DFT results

crystal	system	theory	remark	thermochemical threshold energy at 0 K [eV]
SiBr3⁻ + SiBr3 channel of DEA to gaseous Si2Br6	parent molecule: hexabromodisilane	ωB97M-V//ωB97X-D3(BJ)	not checked against measurements	-0.02
the gas-phase ion-pair formation e⁻ + CuHCl → CuH⁺ + Cl⁻ + e⁻	-	r2SCAN-D4//ωB97X-D3(BJ)	not checked against measurements	8.56
gas-phase dissociative electron attachment e⁻ + TeCl(NEtMe) → TeCl⁻ + NEtMe	-	r2SCAN-D4//ωB97X-D3(BJ)	not checked against measurements	-0.46
gas-phase dissociative ionization e⁻ + Al(C5Me5) → Al + C5Me5⁺ + 2 e⁻	-	ωB97M-V//ωB97X-D3(BJ)	not checked against measurements	10.73
dissociative attachment process e + SiOI2 → I⁻ + SiOI in the gas phase	-	PBE0-D3(BJ)//ωB97X-D3(BJ)	not checked against measurements	-0.25
the gas-phase ion-pair formation e⁻ + B(SiH3)Cl2 → BCl2⁺ + SiH3⁻ + e⁻	-	ωB97M-V//ωB97X-D3(BJ)	not checked against measurements	9.50
dissociative attachment process e + C2F4 → F⁻ + C2F3 in the gas phase	parent molecule: tetrafluoroethylene	PBE0-D3(BJ)//ωB97X-D3(BJ)	not checked against measurements	2.13
ion-pair production in the gas phase (e + CoBr(CO)2 → Co(CO)2⁺ + Br⁻ + e)	-	CCSD(T)//ωB97X-D3(BJ)	not checked against measurements	7.01
fragmentation of gaseous SiH3(NH2) into SiH3 and NH2⁻ upon electron capture	-	CCSD(T)//ωB97X-D3(BJ)	not checked against measurements	3.61
dissociative attachment process e + WH2F4 → F⁻ + WH2F3 in the gas phase	-	r2SCAN-D4//ωB97X-D3(BJ)	not checked against measurements	1.84
fragmentation of gaseous AlCl2(NCO) into AlCl2 and NCO⁻ upon electron capture	-	CCSD(T)//ωB97X-D3(BJ)	not checked against measurements	1.64
the gas-phase dissociative ionization e⁻ + MoFCl3 → MoFCl2⁺ + Cl + 2 e⁻	-	B2GP-PLYP-D3(BJ)//ωB97X-D3(BJ)	not checked against measurements	12.43
gas-phase dissociative ionization e⁻ + ZnCl(hfac) → ZnCl + hfac⁺ (rearranged) + 2 e⁻	hfac: hexafluoroacetylacetonato	ωB97M-V//ωB97X-D3(BJ)	not checked against measurements	14.23
gas-phase dissociative ionization e⁻ + Ta(O)Me3 → Ta(O)Me2⁺ + CH3 + 2 e⁻	-	r2SCAN-D4//ωB97X-D3(BJ)	not checked against measurements	10.59
gas-phase negative ion formation via e⁻ + SeO(OH)2 → Se(OH)2⁻ + O	-	PBE0-D3(BJ)//ωB97X-D3(BJ)	not checked against measurements	3.34
reaction Nb(NH2)2(g) + e⁻ → Nb(NH2)⁻(g) + NH2(g)	-	CCSD(T)//ωB97X-D3(BJ)	not checked against measurements	3.35
gas-phase negative ion formation via e⁻ + BHI → BH⁻ + I	-	CCSD(T)//ωB97X-D3(BJ)	not checked against measurements	2.56
reaction Pb(OH)3(g) + e⁻ → Pb(OH)2⁻(g) + OH(g)	-	B2GP-PLYP-D3(BJ)//ωB97X-D3(BJ)	not checked against measurements	0.11
gas-phase dissociative ionization e⁻ + Al(NMe3) → Al + NMe3⁺ + 2 e⁻	-	B2GP-PLYP-D3(BJ)//ωB97X-D3(BJ)	not checked against measurements	8.35
the gas-phase dissociative electron attachment e⁻ + ScH(NHMe)2 → ScH(NHMe)⁻ + NHMe	-	CCSD(T)//ωB97X-D3(BJ)	not checked against measurements; spin-contaminated	3.47
gas-phase ion-pair production with cation rearrangement (e⁻ + CoH2Cl → CoHCl⁺ + H⁻ + e⁻)	-	ωB97M-V//ωB97X-D3(BJ)	not checked against measurements; unsure, as CCSD(T) disagrees; a ground state's spin is unsure; a species has a lower, rearranged form	8.41
gas-phase dissociative electron attachment e⁻ + SiMe2Br2 → SiMeBr2⁻ + CH3	-	PBE0-D3(BJ)//ωB97X-D3(BJ)	not checked against measurements	1.49
gas-phase electron-impact dissociative ionization e + CH2FBr → CH2F⁺ + Br + 2e	-	B2GP-PLYP-D3(BJ)//ωB97X-D3(BJ)	this method's mean absolute error is over its lab check's limit	11.85
gas-phase dissociative electron attachment e⁻ + PhNHMe → Ph⁻ + NHMe	parent molecule: N-methylaniline	CCSD(T)//ωB97X-D3(BJ)	not checked against measurements	3.15
gas-phase ion-pair formation e⁻ + Nb(NtBu)H3 → Nb(NtBu)H2⁺ (rearranged) + H⁻ + e⁻	-	CCSD(T)//ωB97X-D3(BJ)	not checked against measurements; some of this molecule's thresholds have a large triples correction; a ground state's spin is unsure	9.56
gas-phase dissociative ionization e⁻ + TiCpMe → TiCp⁺ + CH3 + 2 e⁻	-	ωB97M-V//ωB97X-D3(BJ)	not checked against measurements	8.46
gas-phase dissociative electron attachment e⁻ + BMe2(NSi2H6) → BMe(NSi2H6) + CH3⁻	-	r2SCAN-D4//ωB97X-D3(BJ)	not checked against measurements	4.10
gas-phase electron-impact dissociative ionization e + GeCl(NH2)2 → Ge(NH2)2⁺ + Cl + 2e	-	PBE0-D3(BJ)//ωB97X-D3(BJ)	not checked against measurements	10.68
gas-phase dissociative ionization e⁻ + BH2(NEt2) → BH2⁺ + NEt2 + 2 e⁻	-	r2SCAN-D4//ωB97X-D3(BJ)	not checked against measurements	13.79
gas-phase dissociative ionization e⁻ + Ge(CH2SiMe3)Cl3 → Ge(CH2SiMe3)Cl2 + Cl⁺ + 2 e⁻	-	PBE0-D3(BJ)//ωB97X-D3(BJ)	not checked against measurements	16.91
the gas-phase dissociative electron attachment e⁻ + Hf(NMe2) → Hf + NMe2⁻	-	r2SCAN-D4//ωB97X-D3(BJ)	not checked against measurements; an atom's spin-orbit lowering may be too small	3.44
gas-phase dissociative ionization e⁻ + Rh(OMe)3 → Rh(OMe)2⁺ (rearranged) + OCH3 + 2 e⁻	-	CCSD(T)//ωB97X-D3(BJ)	not checked against measurements	9.32